Computed values

baddeleyite-type HfO2, (Si_Hf + Ti_Hf) complex | r²SCAN | binding energy (positive if they attract) (Si_Hf(+1) + Ti_Hf(0) → Si_Hf–Ti_Hf(+1)): 0.36 eV | binding energy (positive if they attract) (Si_Hf(0) + Ti_Hf(0) → Si_Hf–Ti_Hf(0)): 0.27 eV | binding energy (positive if they attract) (Si_Hf(0) + Ti_Hf(-1) → Si_Hf–Ti_Hf(-1)): 0.31 eV | binding energy (positive if they attract) (Si_Hf(-1) + Ti_Hf(-1) → Si_Hf–Ti_Hf(-2)): 0.17 eV
low quartz (SiO2), (S_O + Cu_i) complex | r²SCAN (remark: the host may rearrange around S_O–Cu_i(-1); the host may rearrange around Cu_i(-1)) | binding energy (positive if they attract) (S_O(0) + Cu_i(-1) → S_O–Cu_i(-1)): 0.69 eV
monoclinic ZrO2 in P21/c, C on O's site next to Ga on Zr's site | r²SCAN (remark: the host may rearrange around C_O–Ga_Zr(+5); C_O–Ga_Zr(+5) may not be converged; C_O(+6) may not be converged) | binding energy (positive if they attract) (C_O(+6) + Ga_Zr(-1) → C_O–Ga_Zr(+5)): 2.35 eV